Simulation summary

MgPbS₂ (space group P3m1), at 4 GPa by HSE06@PBE → theoretical band gap 1.6 eV
carbon diselenide (CSe₂) (space group R3̄c), at 1 GPa by GW (G₀W₀@r2SCAN) → theoretical band gap 4.0 eV
WInN₃ (space group Pmc2₁), at the lattice parameters of YWN₃ by HSE06 → onset of strong absorption (10 per μm) 2.475 eV, reflectance at 589 nm 35.07 %, refractive index at 589 nm 3.881, extinction coefficient at 589 nm 0.294, refractive index at 193 nm 2.253, extinction coefficient at 193 nm 1.734
Mn2SiSe4 (space group I-42m) by DD-r2SCANH → theoretical band gap 2.8 eV
Y₅CsS₈ (space group C2/m), biaxial ε∥ = -3.6%, (001) plane by PET-OMat-S (machine-learned potential) → energy relative to the unstrained cell 22.28 meV/atom, mean in-plane stress, positive in tension -3.704 GPa
Sn₂Au₃Ni₃ (space group Pm) by LDA (remark: doubtful: it includes the strain energy of another functional's geometry) → formation energy -0.1 eV/atom
Mn3Co5 (space group Pmm2), +3% biaxial strain in the (001) plane by PET-OMat-S (machine-learned potential) → volume 11 Å³/atom
FeN₃O₃Br (space group P6₃mc) by HISS → theoretical smallest direct gap 2.902 eV
Cu₄TaMg (space group F4̄3m), biaxial ε∥ = +1.5%, (001) plane by HSE06 → theoretical band gap 0.0 eV
GaSc₂YN₄ (space group Pmmm) by r2SCAN (remark: without LO-TO splitting) → highest zone-center phonon frequency 624 cm-1
SrMgBi4O8 (space group Cm) by TASK → theoretical band gap 3.0 eV
PuPb (space group Cmmm) by LDA → volume 26 Å³/atom
Co₂RhIrZr₄ (space group Amm2) by HSE06 → density of states within about 0.2 eV of the Fermi level 0.332 states/eV per atom
HfTi3Se8 (space group C2/m), at 2 GPa by GFN1-xTB (tight binding) (remark: doubtful: it relaxed to a cell whose proportions differ from the given one's by over 8%) → volume 20 Å³/atom
Ge₄Si₅C₃ (space group Cm), at 4 GPa by OFR2 (remark: doubtful: this method may have relaxed the cell to another structure than the given one) → density of states within about 0.4 eV of the Fermi level 0.261 states/eV per atom
SnCaRb₂Te₄ (space group I4̄2m) by HSE06 → mean electron effective mass 0.45 m_e